Simulation summary

Q: What does DFT (PBEsol) give for the (110) face of schiavinatoite (BNbO4) (6.6 Å thin film)?
A: The surface energy per unit area is 1.48 J/m^2.

Task: estimate the DFT (PBE) result for the (10-10) face of chromium iron telluride CrFeTe2 [No. 164] (13.9 Å thin film) (remark: doubtful: it includes the strain energy of another functional's geometry).
Answer: surface energy per unit area 0.62 J/m^2

Q: What does MACE-MPA-0 (machine-learned potential) give for the (111) face of palladium ditelluride [No. 205] (11.4 Å thin film)?
A: The surface energy per unit area is 0.42 J/m^2.

Q: What does DFT (PBE) give for the (100) face of yttrium scandium indium nitride YSc2InN4 [No. 119] (9.3 Å thin film) (remark: doubtful: it includes the strain energy of another functional's geometry)?
A: The surface energy per unit area is 0.92 J/m^2.

Q: What does PET-MAD-S 1.6 (machine-learned potential) give for the (100) face of Pt3Au2Cu intermetallic [No. 12] (8.6 Å thin film)?
A: The surface energy per unit area is 1.67 J/m^2.

Q: What does r2SCAN meta-GGA give for the (110) surface of TiCrN2 [P4/mmm] (6.2 Å film) (remark: doubtful: it includes the strain energy of another functional's geometry)?
A: The surface energy per unit area is 1.26 J/m^2.

Task: estimate the r²SCAN+SOC result for the (11-20) face of molybdenum phosphide [No. 187] (4.9 Å thin film).
Answer: surface energy per unit area 2.34 J/m^2

Q: What does SevenNet-0+D3(BJ) (machine-learned potential) give for the (010) face of BaSeS [No. 9] (9.9 Å thin film)?
A: The surface energy per unit area is 0.63 J/m^2.

Q: What does PET-OMat-S (machine-learned potential) give for the (100) face of ordered In0.5Ga0.5N [No. 31] (8.5 Å thin film)?
A: The surface energy per unit area is 1.26 J/m^2.

Q: What does DFT (PBE) give for the (11-20) face of CdZnAsI [No. 160] (6.6 Å thin film) (remark: doubtful: it includes the strain energy of another functional's geometry)?
A: The surface energy per unit area is 0.15 J/m^2.

Q: What does CHGNet 0.3.0 (machine-learned potential) give for the (001) face of MoAl12 intermetallic [No. 204] (3.8 Å thin film)?
A: The surface energy per unit area is 0.90 J/m^2.

Q: What does MACE-MPA-0 (machine-learned potential) give for the (100) face of rutile-type iridium dioxide (6.7 Å thin film)?
A: The surface energy per unit area is 1.70 J/m^2.